We ran HSE06 on AlGe2Si2As (space group P3m1, #156) and found that its theoretical bandgap energy is 1.3 eV.